At the r2SCAN level, Pt substituting for Si in Nb5Si3 (P63/mcm) (1 in 12) shows a N(E) within ~0.4 eV of E_F of 0.641 states/eV per atom.